formula  system  theory  remark  result
fluorine-covered α-cristobalite SiO2(101) at 4.9 F atoms/nm²  etch step (*O)3SiF + CF3(g) → (*O)2SiF(CF3) + *O• (CF3• breaking the Si-O back bond, from the Si side), 1.63 nm² cell  rev-vdW-DF2//r2SCAN+rVV10  not checked against measurements  energy of adsorption before reaction (negative = favourable) -0.15 eV; E_rxn (product minus isolated reactants) 2.12 eV
Ge(111):H (1 H per top Ge)  etch step (*Ge)GeHCl2 + HCl(g) → *GeH + GeHCl3(g) (HCl breaking the last Ge-Ge back bond), 1.25 nm² cell  RPBE//r2SCAN+rVV10  not checked against measurements  energy of adsorption before reaction (negative = favourable) 0.03 eV; reaction energy from separated reactants to separated products -0.26 eV; final-state energy relative to the separated reactants (products still adsorbed) -0.09 eV; desorption energy of the gas-phase product -0.17 eV
clean a-Al2O3 surface  etch step *AlF + HF(g) → *AlF-F + H (on 1 O) (HF splitting its H-F bond; once the site has reacted with 1 HF), at a site with one Al that starts bonded to F at 1.66, O at 1.71, O at 1.79 and O at 1.83 Å, 1.11 nm² cell  rev-vdW-DF2//r2SCAN+rVV10  not checked against measurements; one patch of a glass that a learned potential made  energy of adsorption before reaction (negative = favourable) -0.93 eV; E_rxn (product minus isolated reactants) -1.06 eV
Cl/NH-terminated β-Si3N4(0001) (6.0 Cl/nm², 6.0 NH/nm²)  etch step (*N)2(*NH)SiCl + H2O(g) → (*N)(*NH)SiCl(OH) + *NH (H2O breaking the Si-N back bond (to *N)), 1.50 nm² cell  RPBE//r2SCAN+rVV10  not checked against measurements  energy of adsorption before reaction (negative = favourable) 0.03 eV; E_rxn (product minus isolated reactants) 0.88 eV; ΔE_r for the best of the sites examined (separated reactants to product) 0.80 eV
2×1 reconstructed (001) surface of 3C-SiC covered with H  reaction NH2(g) + H* → NH3(g) (abstraction by a radical) at a surface Si atom, 1.52 nm² cell  RPBE//r2SCAN+rVV10  not checked against measurements; an electron probably moves on adsorption; other bonds change too; the surface has already gained unpaired spins  ΔE_ads before reaction (negative if bound) -1.22 eV
pristine rutile SnO2(110)  ligand transfer O* + COF2 → O-COF* + F*, which hands F to a top Sn atom (originally bonded to 5 O), 1.29 nm² cell  rev-vdW-DF2//r2SCAN+rVV10  not checked against measurements; sensitive to the slab's thickness  adsorption energy of the reactant in the initial state, negative when bound -1.31 eV; energy change from the separated reactants to the product -2.18 eV
hydroxylated anatase TiO2(001), OH_t density = 4.7 nm⁻² (t = terminal)  reaction O-H* + Ti(C5Me5)(OMe)3 → O-Ti(OMe)3* + C5Me5H (first ligand exchange), 1.28 nm² cell  r2SCAN+rVV10  not checked against measurements  ΔE_ads before reaction (negative if bound) -1.39 eV; reaction energy from separated reactants to separated products -0.59 eV; overall reaction energy at the best site found, separated reactants to separated products -1.36 eV; reaction energy excluding product desorption (separated reactants to adsorbed products) -0.63 eV; E_des of the gaseous product 0.04 eV
bare Si(111), with adatoms and rest atoms (2×2)  etch step COF2(g) → COF (on 1 Si) + F (on 1 Si) (COF2 breaking its C-F bond), 1.54 nm² cell  HSE06-D3(BJ)//r2SCAN+rVV10  not checked against measurements  adsorption energy of the reactant in the initial state, negative when bound -0.26 eV; energy change from the separated reactants to the product -3.33 eV
β-ZrF4(100) plus one ZrF4 formula unit  ligand transfer F* + SnCl4 → Cl* + SnFCl3, which hands Cl to the added Zr atom (originally bonded to 6 F), 1.54 nm² cell  HSE06-D3(BJ)//r2SCAN+rVV10  not checked against measurements  adsorption energy of the reactant in the initial state, negative when bound -0.65 eV; reaction energy from the separated reactants to the separated products 0.63 eV; E(adsorbed products) − E(separated reactants) -0.52 eV; desorption energy (E_des) of the gas-phase product 1.15 eV